DFT results

Q: What does r2SCAN+rVV10 give for a free-standing (110) film of 8 cation layers cut from monoclinic (P21/c) HfO2 (at -3% biaxial strain, bare) (remark: not checked against measurements)?
A: The effective co-ordination number of cation layer 1, counting inwards from each face and averaging the two is 5.4, the effective co-ordination number of cation layer 2, counting inwards from each face and averaging the two is 6.6, the effective co-ordination number of cation layer 3, counting inwards from each face and averaging the two is 6.8 and the effective co-ordination number of cation layer 4, counting inwards from each face and averaging the two is 6.8.

Task: estimate the r2SCAN+rVV10 result for a free-standing (001) film of 6 cation layers cut from tetragonal (P42/nmc) ZrO2 (indexed on a 3.6 × 3.6 × 5.2 Å cell, with 2 × (O added as a peroxide) on each face per 26 Å² cell) (remark: not checked against measurements).
Answer: effective co-ordination number of cation layer 1, counting inwards from each face and averaging the two 7.4, effective co-ordination number of cation layer 2, counting inwards from each face and averaging the two 6.7 and effective co-ordination number of cation layer 3, counting inwards from each face and averaging the two 6.7

Q: What does r2SCAN+rVV10 give for an unsupported 5-cation-layer Hf0.5Zr0.5O2 (111) slab cleaved from the centrosymmetric orthorhombic Pbcn phase (indexed on a 4.9 × 5.7 × 5.2 Å cell, Hf and Zr in alternate planes, with 4 H2O taken up on each face per 48 Å² cell) (remark: not checked against measurements; some molecules are loosely bound and turn easily; sensitive to the arrangement of H)?
A: The effective CN in cation plane 1, counted from the surface of higher vacuum energy is 5.7, the effective CN in cation plane 2, counted from the surface of higher vacuum energy is 5.8, the effective CN in cation plane 3, counted from the surface of higher vacuum energy is 5.8, the effective CN in cation plane 4, counted from the surface of higher vacuum energy is 5.8 and the effective CN in cation plane 5, counted from the surface of higher vacuum energy is 5.7.